DFT (PBEsol) predicts that Bi3Rh4PS4 (space group R3) has an orientationally averaged effective hole mass (harmonic average) of 0.381 m_e, an optical transition energy (median) of 2.049 eV and an E_mix (ref. RhBiS and RhPS, both P213) of 73.12 meV/atom. DFT (r2SCAN) predicts that RbK2H2F (space group I4/mmm) has an orientationally averaged effective hole mass (harmonic average) of 1.494 m_e. DFT (PBEsol) gives Cd6Se4TeS (space group C222) (remark: doubtful: it relaxed to a cell whose proportions differ from the given one's by over 8%) an orientationally averaged effective hole mass (harmonic average) of 0.165 m_e, a G_VRH of 15.28 GPa, a modulus of elasticity (Hill average) of 41.70 GPa, a highest phonon frequency at q = 0 for the cell used in the calculation of 265.1 cm⁻¹, an E_mix (ref. Cd3Se2Te and Cd3Se2S, both I-4m2) of 1.679 meV/atom and an isotropic Poisson ratio (VRH) of 0.365. mBJ predicts that Zn3Cd5SeTe7 (space group Pmm2) has an orientationally averaged effective hole mass (harmonic average) of 0.339 m_e and an optical transition energy (median) of 5.088 eV. rVV10 predicts that ScOI (space group C2/m) has an orientationally averaged effective hole mass (harmonic average) of 0.713 m_e. DFT (r2SCAN) gives a sheet of NiV2F12 (space group P-1) (2 layers) (remark: doubtful) an orientationally averaged effective hole mass (harmonic average) of 8.235 m_e. DFT (r2SCAN) predicts that Zn2MgSrF8 (space group Cmmm) (remark: doubtful) has an orientationally averaged effective hole mass (harmonic average) of 4.815 m_e. DFT (r2SCAN) predicts that BiSbGe2O7 (space group C2) has an orientationally averaged effective hole mass (harmonic average) of 1.439 m_e. DFT (r2SCAN) gives ZnMg3Hg2SSe5 (space group Cm) an orientationally averaged effective hole mass (harmonic average) of 0.416 m_e and an E_mix (ref. Hg2Zn4SSe5 and Hg2Mg4SSe5, both Cm) of 4.098 meV/atom. rVV10 predicts that LuOBr (space group R-3m) has an orientationally averaged effective hole mass (harmonic average) of 1.666 m_e. DFT (LDA) gives SiSbTe3 (space group R-3) an orientationally averaged effective hole mass (harmonic average) of 0.589 m_e. DFT (r2SCAN) predicts that Tl2SeCl2Br4 (space group I4/m) (remark: doubtful) has an orientationally averaged effective hole mass (harmonic average) of 1.073 m_e. GAM predicts that AlGa2As3 (space group P31m) has an orientationally averaged effective hole mass (harmonic average) of 0.167 m_e. LAK predicts that AgCu3Ca4Te4F4 (space group I-42m) (remark: doubtful) has an orientationally averaged effective hole mass (harmonic average) of 0.573 m_e. DFT (LDA) gives Zn3SeTe2 (space group Cc) an orientationally averaged effective hole mass (harmonic average) of 0.187 m_e. hybrid DFT (HSE06) gives SnSO5 (space group C2/c) (remark: doubtful) an orientationally averaged effective hole mass (harmonic average) of 4.201 m_e. rev-vdW-DF2 predicts that HfSe2 (space group Pca21) has an orientationally averaged effective hole mass (harmonic average) of 0.262 m_e. rVV10 gives a sheet of CdAt2 (space group R-3m) (2 layers) an orientationally averaged effective hole mass (harmonic average) of 0.473 m_e. PBEsol+D3(BJ) predicts that Bi2BaB2O7 (space group R32) has an orientationally averaged effective hole mass (harmonic average) of 1.490 m_e. DFT (LDA) predicts that GeSeS (space group Pc) has an orientationally averaged effective hole mass (harmonic average) of 0.513 m_e. r2SCAN+D3(BJ) predicts that a sheet of Mo3S2Se4 (space group Cm) (1 layer) has an orientationally averaged effective hole mass (harmonic average) of 0.604 m_e. AM05 predicts that SnAuAgSrS4 (space group C2) has an orientationally averaged effective hole mass (harmonic average) of 0.380 m_e and an E_mix (ref. SrAu2SnS4 and SrAg2SnS4, both I222) of 2.715 meV/atom. DFT (PBEsol) predicts that KCs5H4F2 (space group C2/m) has an orientationally averaged effective hole mass (harmonic average) of 0.988 m_e, a G_VRH of 8.92 GPa, a modulus of elasticity (Hill average) of 21.92 GPa, a highest phonon frequency at q = 0 for the cell used in the calculation of 698.0 cm⁻¹, an E_mix (ref. K3H2F and Cs3H2F, both Immm) of 10.59 meV/atom and an isotropic Poisson ratio (VRH) of 0.229. MS2 predicts that AgCs5O2Te (space group P4/mmm) (remark: doubtful) has an orientationally averaged effective hole mass (harmonic average) of 1.776 m_e.